{"compound": "clean (110) surface of tungsten", "system": "Ti atom (bonded to 4 N) of intact adsorbed Ti(NMe2)4, coverage 0.88 per nm²", "method": "r²SCAN+rVV10", "remark": "at best metastable, as a reacted form is lower", "shortest bond length Ti-N [Å]": 1.96, "longest bond length Ti-N [Å]": 2.12, "height above the adsorbate-free surface's top heavy atom [Å]": 2.6}
{"compound": "(111) face of TiN with NH filling all positions of the missing next nitrogen layer", "system": "surface Ti atom (bonded to 6 N, and to N of the adsorbate; 0.8 Å below the adsorbate-free surface's top heavy atom) beside adsorbed atomic N, coverage 1.08 per nm²", "method": "r²SCAN+rVV10", "remark": "an idealized termination; a bond of the surface opens", "shortest bond length Ti-N [Å]": 2.00, "longest bond length Ti-N [Å]": 2.30, "bond length Ti-N (to the adsorbate) [Å]": 2.02}
{"compound": "β-Si3N4(0001) termination carrying 6.0 NH2 + 6.0 NH per nm²", "system": "Ti atom (in a molecule with no bond to the surface; bonded to 4 N) of intact adsorbed Ti(NMe2)4, coverage 0.67 per nm²", "method": "r²SCAN+rVV10", "shortest bond length Ti-N [Å]": 1.91, "longest bond length Ti-N [Å]": 1.93, "height above the adsorbate-free surface's top heavy atom [Å]": 3.6}